Simulation summary

When Zr3B4C (space group R-3m) is calculated with DFT-PBEsol, the density is 6.35 g/cm³, the energy above competing phases is 21 meV/atom and the states at Fermi level is 0.11 per eV per atom. We ran DFT-r2SCAN on intermetallic ScMgCu2 (space group Fm-3m) and found that its density is 5.11 g/cm³, its energy above competing phases is 7 meV/atom, its cohesive energy is 3.58 eV/atom and its states at Fermi level is 0.59 per eV per atom. We ran r2SCAN+rVV10 on AlTa2O6 (aluminum tantalum oxide) (space group P42/mnm) and found that its density is 8.41 g/cm³, its energy above competing phases is 35 meV/atom and its cohesive energy is 7.29 eV/atom. When ZnIn5N6 (zinc indium nitride) (space group P31m) is calculated with r2SCAN+rVV10, the density is 6.75 g/cm³, the cohesive energy is 3.66 eV/atom and the states at Fermi level is 0.335 per eV per atom. We ran DFT-r2SCAN on NbSiAs (space group P4/nmm) and found that its density is 6.69 g/cm³, its energy above competing phases is -73 meV/atom, its cohesive energy is 5.30 eV/atom and its states at Fermi level is 0.17 per eV per atom. We ran r2SCAN+rVV10 on Rb2Hg7S8 (space group P-3m1) and found that its density is 6.83 g/cm³, its energy above competing phases is 63 meV/atom and its cohesive energy is 2.28 eV/atom. When ordered Zr0.5Ti0.5S3 (space group Pm) is calculated with vdW-DF-cx, the density is 3.57 g/cm³ and the energy above competing phases is 16 meV/atom. When TlInGaI3 (space group P21/m) is calculated with r2SCAN+rVV10, the density is 5.98 g/cm³, the energy above competing phases is 47 meV/atom and the cohesive energy is 2.56 eV/atom. We ran rev-vdW-DF2 on CsMoOBr3F2 (space group P-1) and found that its density is 3.95 g/cm³ and its energy above competing phases is 51 meV/atom. When BaPbAl4O8 (barium lead aluminum oxide) (space group Pm) is calculated with DFT-r2SCAN, the density is 4.76 g/cm³, the energy above competing phases is 19 meV/atom and the cohesive energy is 6.01 eV/atom. We ran r2SCAN+U on BaCu2O4 (barium copper oxide) (space group P4/mnc) and found that its density is 4.95 g/cm³ and its energy above competing phases is 56 meV/atom. We ran DFT-r2SCAN on Zr3NbNi2N (zirconium niobium nickel nitride) (space group Fd-3m) and found that its density is 7.64 g/cm³, its energy above competing phases is -1 meV/atom, its cohesive energy is 6.19 eV/atom and its states at Fermi level is 0.77 per eV per atom. When ScVCoB6 (scandium vanadium cobalt boride) (space group Pmma) is calculated with DFT-r2SCAN, the density is 4.90 g/cm³, the energy above competing phases is 0 meV/atom, the cohesive energy is 6.31 eV/atom and the states at Fermi level is 0.36 per eV per atom. When Mn3FeTe4 (space group P-3m1) is calculated with DFT-r2SCAN, the density is 6.39 g/cm³ and the cohesive energy is 3.31 eV/atom. We ran r2SCAN+rVV10 on Cu2In4Se7 (space group C2) and found that its density is 5.62 g/cm³, its energy above competing phases is -3 meV/atom and its cohesive energy is 3.50 eV/atom. We ran DFT-r2SCAN on AuScO2 (gold scandium oxide) (space group R-3m) and found that its density is 8.24 g/cm³, its energy above competing phases is 18 meV/atom and its cohesive energy is 5.71 eV/atom. When Cs2CdCoO4 (cesium cadmium cobalt oxide) (space group I-4) is calculated with r2SCAN+U, the density is 5.28 g/cm³ and the energy above competing phases is 64 meV/atom. When Sb5Se5S2 (space group C2/m) is calculated with r2SCAN+rVV10, the density is 5.47 g/cm³, the energy above competing phases is 87 meV/atom, the cohesive energy is 3.01 eV/atom and the states at Fermi level is 0.19 per eV per atom. When intermetallic Li2Cu5Be6 (space group R-3m) is calculated with DFT-r2SCAN, the density is 4.88 g/cm³, the energy above competing phases is 57 meV/atom, the cohesive energy is 3.55 eV/atom and the states at Fermi level is 0.25 per eV per atom. When HfTa2Nb5 (space group R-3m) is calculated with DFT-r2SCAN, the density is 11.29 g/cm³, the energy above competing phases is 34 meV/atom, the cohesive energy is 6.77 eV/atom and the states at Fermi level is 1.33 per eV per atom. When YTa3O6 (yttrium tantalum oxide) (space group P63/mcm) is calculated with DFT-r2SCAN, the density is 9.53 g/cm³, the energy above competing phases is 45 meV/atom and the cohesive energy is 7.47 eV/atom. We ran DFT-r2SCAN on CsTlZrTe2Se (space group P21/c) and found that its density is 5.55 g/cm³ and its cohesive energy is 3.72 eV/atom. When Sb4B3N3Te3 (space group P3) is calculated with rev-vdW-DF2, the density is 5.22 g/cm³ and the energy above competing phases is 28 meV/atom. When CaCdSi (space group F-43m) is calculated with r2SCAN+rVV10, the density is 4.10 g/cm³, the energy above competing phases is 84 meV/atom and the cohesive energy is 3.15 eV/atom.